## clean tungsten (110) surface, (cyclopentadienyl)trimethoxohafnium adsorbed, 1.13 nm² supercell
r²SCAN+rVV10 results
change in the cell's dipole moment on adsorption (positive if its positive end points outward): 0.82 e Å
adsorption-induced change in work function, ΔW: -1.32 eV
zero-point energy correction to the adsorption energy: 0.07 eV
ΔS_ads^harm at 250 °C, 1 bar: -292 J/(mol K)

## RhH(PF3)(a) → Rh(PF3)(a) + H(a) on RhAl(110)-Al/Rh
rev-vdW-DF2 results
remark: this method puts whole depositions too far uphill
reaction energy at infinite separation of the adsorbed species: 0.25 eV

## (0001) face of beta-Si3N4 carrying 6.0 NH2 sites and 6.0 NH sites per nm², band of the C-H stretch of CH3 bonded to N (the lower in wavenumber of 2 such; 2 modes per cell) at the reacting site after the step N-H* + SiMe2(NMe2)2 → N-SiMe2(NMe2)* + HNMe2, cell area 1.5 nm²
r²SCAN+rVV10 results
remark: the product may have lower forms
average bond length for the stretching mode: 1.103 Å
Cartesian spring constant between the bonded atoms along the internuclear axis: 26.8 eV/Å²

## 2H-tungsten diselenide (#194), N_Se-O_Se, 2H polytype, at the measured lattice, charge -1, atom: N with 3 W at 2.02 Å and 1 O at 2.40 Å, part of the defect
r2SCAN results
N Bader charge q (ground state): -1.22 e